DFT-PBEsol gives the point defect Sn(Hf) (next to 2 S and 4 Se) in a sheet of ordered Hf₀.₄Zr₀.₆S₁.₄Se₀.₆ (1 in 4) (remark: doubtful: it relaxed to a cell whose proportions differ from the given one's by over 8%) an electron affinity χ of 5.55 eV.
HSE03 predicts that S₄SnZr (110) (Imma) (7.7 Å film) has an electron affinity χ of 5.11 eV.
DFT-HSE06 gives Ca₃FeN₃ (110) (Cmcm) (12.8 Å film) an electron affinity χ of 2.52 eV.
DFT-r2SCAN predicts that AuRbSe (100) (Cmcm) (10.1 Å film) has an electron affinity χ of 2.19 eV.
WC gives the (112̄0) face of barium hydride nitride (Ba₂NH) (P3̄m1) (9.6 Å film) an electron affinity χ of 1.11 eV.
HSE12+SOC gives ordered In₀.₆Al₀.₄P (010) (C2/m) (3.7 Å film) (remark: doubtful: this k-mesh is coarse for a metal) an electron affinity χ of 4.37 eV.
DFT-PBEsol predicts that Ca₂O₄V (010) (Pbam) (4.6 Å film) has an electron affinity χ of 1.67 eV.
DFT-r2SCAN gives the (010) surface of Cd3S2Se (Cc) (3.6 Å film) an electron affinity χ of 3.61 eV.
DFT-HSE06 gives InSb₂Se (010) (P1̄) (13.9 Å film) an electron affinity χ of 3.79 eV.
DFT-PBEsol gives InO₃Rh (100) (Pnma) (10.8 Å film) an electron affinity χ of 4.92 eV.
DFT-PBEsol gives the (010) surface of BaCaHgBi2 (Cmc21) (9.3 Å film) an electron affinity χ of 2.18 eV.
DFT (LDA) predicts that a sheet of ZrS2 has an electron affinity χ of 5.43 eV.
r²SCAN+D3(BJ) predicts that α-GaHO₂ (010) (Pnma) (4.5 Å film) has an electron affinity χ of 5.28 eV.
DFT (LDA) gives a sheet of TeAsCl (P63mc) (1 layer) (remark: doubtful) an electron affinity χ of 5.58 eV.
WC predicts that the (110) surface of RbCl2F (P4/mmm) (8.4 Å film) has an electron affinity χ of 3.76 eV.
DFT (LDA) predicts that the (010) surface of Pb6S2SeTe3 (C2/m) (19.7 Å film) has an electron affinity χ of 4.41 eV.